First-principles data

Ce-substituted Pca2₁ ZrO2, 12.5% of cation sites ((111) film at +2% biaxial strain, one quasi-random Zr28Ce4O64 cell, single domain, axis 1 the long one and 3 along the polarization as counted from fluorite) was studied in r2SCAN+rVV10 (remark: not checked against measurements), where its piezoelectric constant d33,f of a clamped film (along its normal) equals -0.86 pm/V.
Within PBEsol, polar orthorhombic (Pca21) Hf0.5Zr0.5O2 with Sr on 3.12% of the cation sites and compensating vacancies on 1.56% of the O sites ((001) film at +2% biaxial strain, one quasi-random Zr16Hf15SrO63 cell, single domain, axis 1 the long one and 3 along the polarization as counted from fluorite) (remark: not checked against measurements) is found to have a piezoelectric constant d33,f of a clamped film (along its normal) of -6.16 pm/V.
yttrium-doped wurtzite AlN (8.33% of cation sites) ((0001) film at 0% biaxial strain, one quasi-random Al44Y4N48 cell, single domain) was studied in PBEsol (remark: the same calculation in r2SCAN+rVV10 missed its lab check), where its piezoelectric constant d33,f of a clamped film (along its normal) equals 5.99 pm/V.
wurtzite AlN with Sc on 16.7% of the cation sites ((0001) film at 0% biaxial strain, one quasi-random Al40Sc8N48 cell, single domain) was studied in PBEsol (remark: not checked against measurements), where its piezoelectric constant d33,f of a clamped film (along its normal) equals 8.00 pm/V.